Simulation summary

formula & space group & method & result \\
\hline
orthorhombic yttrium orthoferrite & Pnma & r2SCAN+U & Y phonon band center 179 cm⁻¹; Fe phonon band center 258 cm⁻¹; O phonon band center 413 cm⁻¹ \\
ScIn(AsO4)2 & I-4m2 & r2SCAN meta-GGA & Sc phonon band center 264 cm⁻¹; In phonon band center 164 cm⁻¹; As phonon band center 337 cm⁻¹; O phonon band center 465 cm⁻¹ \\